Computed values

Calculations on an O atom (bonded to 1 In, 1 Ga and 1 Zn at 1.83 to 2.19 Å) in amorphous indium gallium zinc oxide with an atomic ratio of In:Ga:Zn = 4:2:3 (sample 5, generated by quenching, no defect introduced) with r²SCAN with semicore states (remark: such values missed their lab check; a learned potential made the glass) yield a ¹⁷O C_Q of 4.69 MHz.
Calculations on an O atom (bonded to 2 In and 1 Ga at 1.87 to 2.01 Å) in low-density a-InGaZnO₄ (ρ = 5.53 g/cm³) (sample 5, generated by quenching, no defect introduced) with LAK on r²SCAN geometries (remark: such values missed their lab check; a learned potential made the glass) yield a ¹⁷O C_Q of 4.73 MHz.
With DFT-r2SCAN, we obtain for an O atom (bonded to 2 In and 2 Ga; 3.99 Å from the defect) at interstitial H (charge -1; as H on metal; nearest metals Ga at 1.8 Å, In at 2.0 Å, Ga at 2.8 Å, Ga at 3.0 Å and Ga at 3.2 Å) in amorphous In-Ga-Zn oxide (In:Ga:Zn = 2:3:1) (remark: such values missed their lab check; a learned potential made the glass; usually not the lowest form at this charge) a ¹⁷O C_Q of 2.26 MHz and an EFG tensor asymmetry of 0.75.
With LAK on r²SCAN geometries, we obtain for an O atom (bonded to 2 In and 2 Zn; to 2 In and 3 Zn without the defect; 3.06 Å from the defect) at interstitial H (charge -1; as a hydroxyl; nearest metals Zn at 2.6 Å, In at 2.6 Å, Zn at 3.0 Å, In at 3.0 Å and In at 3.2 Å) in amorphous In-Ga-Zn oxide (In:Ga:Zn = 5:1:3) (remark: such values missed their lab check; a learned potential made the glass; it may ionize in a larger cell; metals trap two of the electrons, and in HSE06 such forms are almost never as stable as charge +1; includes a lasting rearrangement of the glass) a ¹⁷O C_Q of -1.62 MHz.
With HSE06 on r²SCAN geometries, we obtain for an O atom (bonded to 2 In and 1 Ga; 2.50 Å from the defect) at an O vacancy (charge +2; the missing O was bonded to 2 In, 1 Ga and 1 Zn; nearest metals In at 2.1 Å, In at 2.3 Å, Ga at 2.4 Å, Zn at 2.9 Å and Ga at 3.3 Å) in amorphous indium gallium zinc oxide with an atomic ratio of In:Ga:Zn = 3:1:2 (remark: such values missed their lab check; a learned potential made the glass; includes a lasting rearrangement of the glass) a ¹⁷O C_Q of 5.39 MHz.
Calculations on an O atom (bonded to 4 Ga; to 3 Ga without the defect; 3.86 Å from the defect) at an O vacancy (charge +2; the missing O was bonded to 3 Ga; nearest metals Ga at 1.7 Å, Ga at 2.0 Å, Ga at 2.0 Å, Ga at 3.0 Å and Ga at 3.5 Å) in a-Ga₂O₃ with DFT-r2SCAN (remark: such values missed their lab check; a learned potential made the glass; includes a lasting rearrangement of the glass) yield a ¹⁷O C_Q of -3.12 MHz and an EFG tensor asymmetry of 0.29.
With DFT-r2SCAN, we obtain for an O atom (bonded to 3 In and 1 Zn at 1.96 to 2.59 Å) in amorphous In-Zn oxide (In:Zn = 1:1) (defect-free, quenched sample 2) (remark: such values missed their lab check; a learned potential made the glass; the sign means little, as η is near 1) a ¹⁷O C_Q of 2.47 MHz and an EFG tensor asymmetry of 0.92.
Calculations on an O atom (bonded to 1 In, 1 Ga and 1 Zn at 1.83 to 2.18 Å) in amorphous indium gallium zinc oxide with an atomic ratio of In:Ga:Zn = 1:3:6 (sample 3, generated by quenching, no defect introduced) with LAK on r²SCAN geometries (remark: such values missed their lab check; a learned potential made the glass) yield a ¹⁷O C_Q of 4.90 MHz.